Computed values

[PBEsol] PtCo (C2/m, No. 12), (001) face, 4.4 Å film: mean nearest-neighbour (NN) spacing = 2.504 Å, film thickness measured between the outermost atomic centers = 2.878 Å, separation of the closest pair of atoms = 2.504 Å
[PBE] Ag2Ni5 (C2/m, No. 12), (100) face, 10.2 Å film: mean nearest-neighbour (NN) spacing = 2.459 Å, film thickness measured between the outermost atomic centers = 9.108 Å, separation of the closest pair of atoms = 2.344 Å
[LDA] ordered Ta0.5Nb0.5N (Imm2, No. 44), (100) face, 7.3 Å film: mean nearest-neighbour (NN) spacing = 2.116 Å, film thickness measured between the outermost atomic centers = 5.688 Å, separation of the closest pair of atoms = 2.024 Å
[PBEsol] ordered Sn0.4Ge0.6S1.4Se0.6, free-standing 2D crystal: mean nearest-neighbour (NN) spacing = 2.468 Å, out-of-plane distance between the outermost atoms = 3.160 Å, unit-cell edge length a = 3.553 Å, unit-cell parameter b = 30.76 Å, average distance between Sn and its 6 nearest neighbours = 2.561 Å, average distance between Ge and its 6 nearest neighbours = 2.486 Å
[PBE] GeSi4C (Cm), (010) surface, 5.4 Å film: mean nearest-neighbour (NN) spacing = 2.055 Å, film thickness measured between the outermost atomic centers = 4.645 Å, separation of the closest pair of atoms = 1.863 Å
[PBEsol] 1T-platinum ditelluride, (10-10) face, 10.5 Å film: mean nearest-neighbour (NN) spacing = 2.640 Å, film thickness measured between the outermost atomic centers = 9.032 Å, separation of the closest pair of atoms = 2.633 Å
[PBE+D3(BJ)] NbHfS4 (P2/m, No. 10), free-standing 2D crystal, 1 layer: mean nearest-neighbour (NN) spacing = 2.492 Å, out-of-plane distance between the outermost atoms = 3.035 Å, unit-cell edge length a = 3.457 Å, unit-cell parameter b = 6.026 Å
[PBE] Ga2Ge2O7 (C2/c, No. 15), (001) face, 9.3 Å film: mean nearest-neighbour (NN) spacing = 1.778 Å, film thickness measured between the outermost atomic centers = 7.858 Å, separation of the closest pair of atoms = 1.728 Å
[LDA] disilicon dinitride oxide, (110)-oriented film, about 14 Å thick, with Sb for the outermost N: mean nearest-neighbour (NN) spacing = 1.716 Å, out-of-plane distance between the outermost atoms = 14.62 Å, distance from a substituted site to the nearest host atom in the film = 2.535 Å
[r²SCAN] HfTa2NbC4 (C2/m), (010) surface, 4.8 Å film: mean nearest-neighbour (NN) spacing = 2.168 Å, film thickness measured between the outermost atomic centers = 3.221 Å, separation of the closest pair of atoms = 2.115 Å
[PBE] ZnNiLaSi (Cmmm, No. 65), (100) face, 10.4 Å film: mean nearest-neighbour (NN) spacing = 2.551 Å, film thickness measured between the outermost atomic centers = 8.689 Å, separation of the closest pair of atoms = 2.288 Å
[PBEsol] BiCuOTe (P4/nmm, No. 129), (100) face, 6.0 Å film: mean nearest-neighbour (NN) spacing = 2.358 Å, film thickness measured between the outermost atomic centers = 4.455 Å, separation of the closest pair of atoms = 2.155 Å